PBEsol on r2SCAN geometries gives Au on W's site in amorphous W2N (mean over sites) (remark: not checked against measurements; a learned potential made the glass; sites were chosen for an easy hop of the host's atom) an E_b(solute–V_W), neighbouring pair, positive for attraction of 0.11 eV.